First-principles data

DD-RSH-CAM predicts that CaZrSi2O7 (space group C2) has a calculated minimum direct band gap of 8.805 eV.

LDA gives AlRhTiMg (space group F-43m) a calculated minimum direct band gap of 1.300 eV.

r²SCAN gives ordered GaAs0.2Sb0.8 (space group Cm) a calculated minimum direct band gap of 0.338 eV. In the lab, GaAs0.2Sb0.8 (alloy, F-43m) shows a band gap of 0.68 eV (polycrystal, 300 K, optical).

HSE06+D3(BJ) gives AuAgS2 (space group C2/m) (+2% axial strain along [100] at fixed cross-section) (remark: doubtful) a calculated minimum direct band gap of 1.778 eV.